Task: estimate the DFT-HSE06 result for Pb on W's site in free-standing monolayer 2H-WS2 (remark: the same atoms are lower as another defect; such sites, shapes and spins missed their lab check).
Answer: nearest-neighbor distance of the Pb atom (to S) in the +1 charge state 2.60 Å, net atomic charge of Pb from Bader analysis, charge state +1 1.21 e, nearest-neighbor distance of the Pb atom (to S) in the 0 charge state 2.60 Å, net atomic charge of Pb from Bader analysis, charge state 0 1.18 e, net spin magnetic moment (q = -1) 1 μB and nearest-neighbor distance of the Pb atom (to S) in the -1 charge state 2.58 Å